According to mBEEF, HfTiZr2O2 (P1) (at 4.5 GPa) has a density of states within about 0.4 eV of the Fermi level of 0.314 states/eV per atom.
According to DFT (LDA), MgAg3 (Pmmn) (remark: doubtful: it includes the strain energy of another functional's geometry) has an energy of formation of -0.2 eV per atom.
At the DFT (PBEsol) level, MgMnCu4Zn2 (P4/mmm) shows a reflectance at 589 nm of 70.50 %, a refractive index at 589 nm of 1.545, an extinction coefficient at 589 nm of 3.804, a refractive index at 193 nm of 0.927 and an extinction coefficient at 193 nm of 1.893.
According to B3PW91, HfTi2SnS8 (P3m1) (at 3 GPa) has a computed smallest direct gap of 1.528 eV.
According to DFT (r2SCAN), EuAgAl3 (I4mm) (remark: without LO-TO splitting) has a top optical phonon of 331 cm⁻¹.
According to rigid-ion Morse (force field), BaZn2O3 (Immm) (remark: doubtful: it relaxed to a cell whose proportions differ from the given one's by over 8%) has a shear modulus (Hill average) of 49.66 GPa, a Young's modulus (Hill average) of 131.1 GPa, a Poisson's ratio (Hill average) of 0.320, a longitudinal speed of sound in a polycrystal of 5.260 km/s, a transverse speed of sound in a polycrystal of 2.704 km/s and an elastic Debye temperature of 384.6 K.
At the DD-r2SCANH level, ScAl6GaAs8 (P3m1) shows a computed smallest direct gap of 2.103 eV.
At the DFT (r2SCAN) level, Cs2SnF6 (Fm-3m) shows a volume of 21 Å³ per atom.
At the HSE06+D3(BJ) level, C12H12O4 (C2/m) (at 4.5 GPa) shows a computed band gap of 5.8 eV.
According to DFT (r2SCAN), Rh4NiSi2 (R-3m) has an elastic constant C33 of 366.9 GPa, an elastic constant C44 of 104.4 GPa, a Poisson's ratio (Hill average) of 0.322, a longitudinal speed of sound in a polycrystal of 6.225 km/s, a transverse speed of sound in a polycrystal of 3.193 km/s and an elastic Debye temperature of 450.0 K.
At the PBEsol+DMFT level, Zr2V2PtSe10 (P3m1) (on the lattice of Zr2Sn2PtSe10) shows a largest lasting moment of a d shell in the paramagnet of 1.451 μB, a largest instantaneous moment of a d shell of 2.149 μB and a mass enhancement of the quasiparticles of 2.364.
According to DFT (PBEsol), Sc2In2Al3Sb7 (Cm) has a volume of 25 Å³ per atom.
At the DFT (r2SCAN) level, Nb3CN2 (Immm) (+1.5% shear strain between [010] and [001]) shows a density of states within about 0.2 eV of the Fermi level of 0.345 states/eV per atom, an energy relative to the unstrained cell of 1.095 meV/atom and a shear stress of 2.117 GPa.
At the DFT (PBEsol) level, TaNb3Ni8 (P3m1) (-0.5% biaxial strain in the (10-10) plane) shows a volume of 12 Å³ per atom.
According to PET-OMat-S (machine-learned potential), RhRu6Pt (P-6m2) (on the lattice of RhCo6Pt) has an elastic constant C44 of 219.3 GPa, a Poisson's ratio (Hill average) of 0.315, a longitudinal speed of sound in a polycrystal of 7.917 km/s, a transverse speed of sound in a polycrystal of 4.112 km/s and an elastic Debye temperature of 599.6 K.
At the r2SCAN+rVV10 level, Hf2TaPtS8 (P3m1) shows a density of states within about 0.4 eV of the Fermi level of 0.207 states/eV per atom, a shear modulus (Hill average) of 29.56 GPa, a Young's modulus (Hill average) of 72.23 GPa, an elastic constant C11 of 164.3 GPa, an elastic constant C12 of 38.77 GPa and an elastic constant C13 of 12.48 GPa.